First-principles data

Formula  System  Functional  Remark  Result
cyclo[CCCHCHCHCH] adsorbed on Ir(211)  -  rev-vdW-DF2  -  net Bader charge on the adsorbate -0.34 e; work function change on adsorption (one adsorbate per 1.09 nm²) -0.79 eV; highest harmonic wavenumber of the adsorbate 3101 cm-1
H2O adsorbed on Ru(0001) precovered with 3.9 O per nm²  1.02 nm² cell  rev-vdW-DF2  -  net Bader charge on the adsorbate 0.08 e; work function change on adsorption -0.54 eV; highest harmonic wavenumber of the adsorbate 3626 cm-1
Si2Cl6 adsorbed on silanol-terminated α-quartz SiO2(0001), 9.7 geminal Si–OH nm⁻²  coverage 0.70 per nm², intact  r2SCAN+rVV10  -  net Bader charge on the adsorbate 0.02 e; vacuum level shift on adsorption -0.03 eV
Hf(OMe)4 adsorbed on Mo(110), with half a layer of O in threefold hollows (2×1)  coverage 0.89 per nm², intact  r2SCAN+rVV10  -  net Bader charge on the adsorbate 0.12 e; work function change on adsorption -0.89 eV
Ti(CH2)Cl3 adsorbed on N/Ti-terminated TiN(100)  -  rev-vdW-DF2  -  net Bader charge on the adsorbate -1.03 e; work function change on adsorption (one adsorbate per 1.07 nm²) 1.30 eV; highest harmonic wavenumber of the adsorbate 3010 cm-1
acetylacetone (enol) adsorbed on amorphous HfO2 with 6.7 OH per nm²  coverage 0.84 per nm², intact  r2SCAN+rVV10  one small patch, and a learned potential made the glass  net Bader charge on the adsorbate 0.01 e; vacuum level shift on adsorption -0.46 eV
Si-terminated IrSi(011) slab (axes b < a < c) carrying adsorbed Ir(CH2CCH2)  -  rev-vdW-DF2  -  net Bader charge on the adsorbate -1.32 e; work function change on adsorption (one adsorbate per 1.57 nm²) -0.28 eV; highest harmonic wavenumber of the adsorbate 3053 cm-1
O2* on Rh(111) at an acac precoverage of 1.9 nm⁻²  1.57 nm² cell, acac: acetylacetonate  rev-vdW-DF2  -  net Bader charge on the adsorbate -0.79 e; work function change on adsorption 0.12 eV; highest harmonic wavenumber of the adsorbate 672 cm-1
AlCl3 adsorbed at a fluorinated α-Al2O3(0001) surface carrying 5.1 singly coordinated and 5.1 bridging F atoms per nm²  coverage 0.73 per nm², intact  r2SCAN+rVV10  -  net Bader charge on the adsorbate 0.08 e; vacuum level shift on adsorption -0.39 eV
SiCl2F(ads) on the mixed Si–Ti termination of C54-TiSi2(131) (unit cell edges a < b < c)  -  rev-vdW-DF2  some starts fell apart, so it may be short-lived  net Bader charge on the adsorbate -0.81 e; work function change on adsorption (one adsorbate per 1.11 nm²) 0.56 eV; highest harmonic wavenumber of the adsorbate 821 cm-1
GaMe3 adsorbed on θ-TaN(0001), with a full layer of NH in the places of the next N  coverage 1.12 per nm², intact  r2SCAN+rVV10  an idealized termination  net Bader charge on the adsorbate -0.01 e; work function change on adsorption 0.17 eV